Relaxed structures from a DFT study of the reaction BH3(g) + Cl* → BH2* + HCl(g) (exchange with a surface group; the two bonds swap partners) at a surface Si atom on Cl-covered Si(111)

They can include metastable forms and reference structures, such as a clean host or a free molecule. Learned potentials proposed many of the starting structures, and made any amorphous part.

A slab (BCl8H11Si72), relaxed in r2SCAN+rVV10 with the first 27 atoms held:
92
Lattice="11.5311 0 0 -5.7655 9.9862 0 0 0 27.5" pbc="T T F"
H 0 0 6
H 3.844 0 6
H 7.687 0 6
H -1.922 3.329 6
H 1.922 3.329 6
H 5.765 3.329 6
H -3.844 6.657 6
H 0 6.657 6
H 3.844 6.657 6
Si 0 0 7.49
Si 3.844 0 7.49
Si 7.687 0 7.49
Si -1.922 3.329 7.49
Si 1.922 3.329 7.49
Si 5.765 3.329 7.49
Si -3.844 6.657 7.49
Si 0 6.657 7.49
Si 3.844 6.657 7.49
Si 0 2.219 8.275
Si 3.844 2.219 8.275
Si 7.687 2.219 8.275
Si -1.922 5.548 8.275
Si 1.922 5.548 8.275
Si 5.766 5.548 8.275
Si -3.844 8.877 8.275
Si 0 8.877 8.275
Si 3.844 8.877 8.275
Si 0 2.22 10.623
Si 3.844 2.22 10.623
Si 7.688 2.22 10.625
Si -1.922 5.548 10.625
Si 1.923 5.55 10.623
Si 5.766 5.549 10.624
Si -3.843 8.875 10.626
Si -0.003 8.877 10.625
Si 3.847 8.877 10.624
Si 1.923 1.108 11.407
Si 5.766 1.11 11.408
Si 9.61 1.111 11.409
Si 0.001 4.44 11.409
Si 3.844 4.439 11.409
Si 7.688 4.44 11.411
Si -1.922 7.765 11.416
Si 1.923 7.77 11.406
Si 5.767 7.765 11.415
Si 1.924 1.112 13.758
Si 5.765 1.112 13.761
Si 9.611 1.111 13.761
Si 0.004 4.44 13.762
Si 3.841 4.442 13.76
Si 7.688 4.439 13.764
Si -1.921 7.763 13.771
Si 1.922 7.773 13.756
Si 5.769 7.764 13.77
Si 0.005 0 14.543
Si 3.843 -0.001 14.544
Si 7.689 0.005 14.546
Si -1.918 3.33 14.545
Si 1.923 3.327 14.549
Si 5.764 3.332 14.545
Si 3.839 6.661 14.549
Si 0.009 6.66 14.551
Si 7.689 6.652 14.568
Si 7.688 0.011 16.904
Si -1.915 3.331 16.901
Si 5.761 3.331 16.901
Si 1.922 3.35 16.901
Si 7.689 6.65 16.934
Si 0.034 6.656 16.907
Si 3.812 6.659 16.904
Si -5.761 9.985 16.896
Si -1.923 9.985 16.898
Si 0.011 2.218 17.661
Si 3.836 2.219 17.661
Si 7.688 2.232 17.671
Si -1.892 5.552 17.668
Si 5.737 5.553 17.665
Si -3.841 8.875 17.678
Si 0.003 8.88 17.667
Si 3.845 8.882 17.666
Si 1.926 5.533 17.771
Cl 0.009 2.221 19.727
Cl 3.838 2.221 19.728
Cl 7.688 2.254 19.735
Cl -1.783 5.548 19.738
Cl 5.622 5.55 19.735
Cl -3.842 8.872 19.741
Cl -0.011 8.906 19.733
Cl 3.868 8.918 19.731
B 1.932 5.618 19.782
H 1.961 6.683 20.309
H 1.905 4.619 20.425
